According to HSE06, tetragonal Be$_2$CuAlTe$_4$ in I$\bar{4}$2m has a calculated energy gap of 2.34 eV.

At the r2SCAN level, Mg6Ga3Si2Ge in C2 (-1.6% biaxial strain in the (001) plane) shows a calculated energy gap of 0.00 eV.

At the r2SCAN level, tetragonal CuZn$_2$GaS$_4$ in I$\bar{4}$ shows a calculated energy gap of 1.63 eV.

At the DD-r2SCANH level, Na3In3SeS5 in P31m shows a calculated energy gap of 3.40 eV.

At the LDA+SOC level, orthorhombic GaAl$_3$As$_3$Sb in Amm2 (remark: doubtful: the gap is so narrow that the bands may be crossed or inverted) shows a calculated energy gap of 0.02 eV.

At the PBEsol+DMFT level, Zr2VGa3 in R-3m shows a calculated energy gap of 0.00 eV.

At the MN12-SX level, cubic InGa$_2$ in Fd$\bar{3}$m (on the lattice of MgGa2) shows a calculated energy gap of 0.00 eV.

At the HSE06 level, trigonal LaHgO$_6$I in P312 shows a calculated energy gap of 3.28 eV.

According to PBEsol, Ac2AsH2Br in P-3m1 has a calculated energy gap of 1.23 eV.

At the HSE06 level, rhombohedral Sn$_2$Zn$_2$SeTe$_3$ in R3m shows a calculated energy gap of 0.00 eV.

According to PBEsol, LaLuScAg3 in I4/mmm has a calculated energy gap of 0.00 eV.

According to PBEsol, monoclinic In$_2$Al$_3$GaAs$_4$P$_2$ in Cm has a calculated energy gap of 0.56 eV.

According to HSEsol, orthorhombic La$_2$Mn$_3$CoGe$_4$ in C222 has a calculated energy gap of 0.00 eV.

According to HLE16, HfPbGe2O8 in P2/m has a calculated energy gap of 0.67 eV.

According to HSE06, cubic CaPdF$_6$ in Fm$\bar{3}$m (+1% biaxial strain in the (111) plane) has a calculated energy gap of 4.33 eV.

At the PBEsol level, MgAlB4 in P6/mmm shows a calculated energy gap of 0.00 eV. As measured, MgAlB4 (phase not stated) has a band gap of 0 eV (a metal, no gap).

According to HSE06, hexagonal Mo$_2$Ru$_3$Ni in P$\bar{6}$m2 (+4.5% shear strain between [11-20] and [1-100]) has a calculated energy gap of 0.00 eV.

According to PBEsol, trigonal In$_5$GaAs$_6$ in P31m has a calculated energy gap of 0.00 eV.

According to OFR2, tetragonal Au$_2$CdGeTe$_4$ in I$\bar{4}$2m has a calculated energy gap of 0.00 eV.

At the DSH level, orthorhombic Al$_2$AsSb in Pmn2$_1$ (at 3 GPa) shows a calculated energy gap of 1.40 eV.

According to HSE06, tetragonal MgIn$_2$GeN$_4$ in I$\bar{4}$2m (-1% biaxial strain in the (100) plane) has a calculated energy gap of 2.00 eV.

At the HSE06 level, monoclinic SnCl$_2$ in C2/m (-1.2% biaxial strain in the (100) plane) shows a calculated energy gap of 2.87 eV. Experimentally, unstrained SnCl2 (Pnma) has a band gap of 3.9 eV.

According to WC, tetragonal ZrFe$_2$Si$_2$ in I4/mmm has a calculated energy gap of 0.00 eV.

At the LDA level, hexagonal Sc$_2$CSe in P6$_3$/mmc (on the lattice of Y2CSe) shows a calculated energy gap of 0.00 eV.